Simulation summary

compound & symmetry & system & theory & nearest-neighbour Br–Ta distance, charge state +2 [angstrom] & distance of the Br atom from the lattice site, charge +2 [angstrom] \\
\hline
Ta3N5 (tantalum(V) nitride) & No. 63 & point defect Br_N, on the 8f site with 3 Ta neighbours at a mean 2.01 Å & DD-RSH-CAM & 2.54 & 1.10 \\